Computed values

Within ωB97M-V//PBE0-D3(BJ), the gas-phase reaction AlH2Br → AlBr + H2 (remark: not checked against measurements) is found to have an enthalpy change for the reaction at 298 K of 59.3 kJ mol⁻¹. Within r2SCAN+rVV10, the ligand transfer F* + BCl3 → Cl* + BFCl2, which hands Cl to a top Al atom (originally bonded to 3 O and 3 F; already with 2 Cl in place of as many F) on fluorinated α-phase Al₂O₃(0001) with 15.3 F per square nanometre (periodic surface cell, 1.37 nm² in area) (remark: a surface atom is also pulled from its site; the product has a lower form) is found to have a zero-point correction to ΔEr, non-interacting reactants to non-interacting products of -0.02 eV. The reaction InI* + F* + HI(g) → InI2* + HF(g) at a top In atom (originally bonded to 3 O and 3 F) on fluorinated bixbyite In₂O₃(111), F areal density 3.4 × 10¹⁴ cm⁻² (periodic surface cell, 1.78 nm² in area) was studied in ωB97M-V//r2SCAN+rVV10 (remark: not checked against measurements; a state may be metastable), where its reaction energy of ligand uptake equals -0.43 eV. single Cr atom on free-standing ML 1H-MoS₂ with one empty S column (at the saddle point for penetration through the sheet) was studied in r2SCAN+rVV10 (remark: the top is a crossing of two electronic states), where its atom-to-midplane distance of the sheet equals 0.30 Å, its QB(Cr) equals 0.24 e, its Cr magnetic moment (Hirshfeld) equals 0.64 Bohr magnetons, its net magnetic moment (spin) equals 0 Bohr magnetons, its closest Cr–Mo distance equals 2.04 Å and its closest Cr–S distance equals 2.58 Å. amorphous In-Sn oxide (In:Sn = 5:1) was studied in DFT (r2SCAN) (remark: a learned potential made the glass; not checked against measurements), where its mean indium–oxygen bond length equals 2.195 Å, its mean tin–oxygen bond length equals 2.079 Å, its average coordination number around In atoms equals 5.67, its average coordination number around Sn atoms equals 5.77 and its average coordination number around O atoms equals 3.59. ruthenium thermal ALD on the Ru(0001) surface by alternating RuF₅ and NH₃ pulses (doses: 10 Pa for 2 s then 100 Pa for 10 s, with 5 s purges) was studied in a mean-field microkinetic model on r2SCAN+rVV10//rev-vdW-DF2 (worse than guessing on published processes) (remark: this model missed its lab check), where its T_low of the atomic layer deposition window, scanned from 50 to 400 °C equals 400 °C and its maximum ALD window temperature in a 50–400 °C scan equals 400 °C. A Si atom (in SiH; bonded to H, and to 3 W of the surface) of reacted SiH4 (split into SiH3 (on W) and H (on W)) on pristine W(110) (θ = 0.88 nm⁻²) was studied in r2SCAN ΔSCF on r2SCAN+rVV10 geometries (remark: its lab check passed, but had no case like this; other products may be lower), where its Si 2p3/2 binding energy (referenced to the Fermi level, calibrated to one measured line) equals 99.73 eV. Within RPBE//rev-vdW-DF2, the reaction Rh(hfac)* + H* → Rh* + Hhfac* on Rh(111) (Hhfac: hexafluoroacetylacetone (enol), hfac: hexafluoroacetylacetonate) (remark: the saddle is only one stage's, and another may be higher; DFT didn't follow the whole path) is found to have an Ea relative to separately adsorbed reactants of 1.12 eV.